DFT results

transition-state theory on optB88-vdW//r²SCAN+rVV10 run on amorphous MoO3 surface bearing 4.1 OH groups per square nanometer, a model of the native oxide on Mo metal, reaction [C2H3O2]* + MoCl5 → Cl* + [C2H3O2]MoCl4* at a full inhibitor layer of acetic acid (bound by AcOH + OH* → C2H3O2* + H2O; 4.1 per nm²), less one molecule per cell,, A = 1.46 nm², P = 10 Pa (remark: not checked against measurements; a structure isn't fully relaxed; an unconfirmed saddle; one patch of a glass that a learned potential made; the product can fall back, so it assumes a further step that takes 1 s; the reference layer relaxed to a lower form; with estimated vibrations) finished: log10(r_net / s⁻¹) per site at 250 °C, competing reactions neglected = -6.3, log10(r_net / s⁻¹) per site at 400 °C, competing reactions neglected = -7.9, log10(r_net / s⁻¹) per site at 550 °C, competing reactions neglected = -8.9